Computed values

* NbW4VC6 (P-6m2): r2SCAN meta-GGA formation enthalpy -0.22 eV per atom